Simulation summary

Compound & Symmetry & Theory & Remark & ΔH$_{f}$ [eV per atom] \\
\hline
hexagonal Ta$_{5}$P$_{6}$ & P6$_{3}$/mcm & DFT (PBE) & - & -0.56 \\
orthorhombic La$_{2}$AlTaO$_{7}$ & Cmmm & r2SCAN meta-GGA & doubtful: it includes the strain energy of another functional's geometry & -3.03 \\